DFT results

Si(001)-(2×1):H surface, apart from the reacting sites, reaction SiH3Cl(g) → SiH3* + Cl* (dissociative adsorption; SiH3 goes to the Ge atom and Cl to the Si atom) at the two atoms of one dimer (bare Si and bare Ge), 2.36 nm² surface cell by rev-vdW-DF2//r2SCAN+rVV10 (remark: not checked against measurements) => energy of adsorption before reaction, with negative values for bound states -0.42 eV, reaction energy ΔE, separated reactants → product -1.95 eV